Simulation summary

KAuSeO6 (P312) (at 4 GPa) was studied in DFT (PBE), where its total (electronic + ionic) dielectric constant equals 8.1.

InAlP₂ (#160) (with the lattice vectors of GaAlP₂) was studied in DFT (PBEsol), where its total (electronic + ionic) dielectric constant equals 11.1.

InAlN₂ (#156) was studied in DFT (PBEsol) (remark: doubtful), where its total (electronic + ionic) dielectric constant equals 11.0.

Within DFT (PBE), MgCdGa₄O₈ (#216) ((001) plane strained biaxially by +1%) is found to have a total (electronic + ionic) dielectric constant of 11.7.

aphthitalite (K₃NaS₂O₈) (5 GPa) was studied in DFT (PBEsol), where its total (electronic + ionic) dielectric constant equals 6.1.

Within DFT (PBEsol), HfZr₂TiO₈ (#21) (sheared by +4.5% between the [010] and [100] axes) is found to have a total (electronic + ionic) dielectric constant of 21.6.

WMoS₄ (#187) (+3% biaxial (0001) strain at constant perpendicular cell length) was studied in PBE+D3(BJ) (remark: doubtful), where its total (electronic + ionic) dielectric constant equals 12.5.

Within DFT (PBEsol), rhombohedral barium titanium oxide ((0001) plane strained biaxially by +1.5%) is found to have a total (electronic + ionic) dielectric constant of 41.8. Measurements on unstrained BaTiO3 (trigonal, R3m) find a static permittivity of 500 (173 to 203 K, approximate, below 1e8 Hz).

SnHfO₄ (#30) was studied in DFT (PBEsol), where its total (electronic + ionic) dielectric constant equals 16.4.

NaAgCl2 (P4/mmm) was studied in DFT (PBEsol), where its total (electronic + ionic) dielectric constant equals 9.5.

Within PBE+D3(BJ), WSSe (P-3m1) (-1.5% biaxial strain in the (0001) plane) is found to have a total (electronic + ionic) dielectric constant of 12.5.

stannic oxide (#186) was studied in PBE+D3(BJ), where its total (electronic + ionic) dielectric constant equals 9.0. Experiment gives SnO2 (cassiterite, P42/mnm) a static permittivity of 14 (natural mineral grains).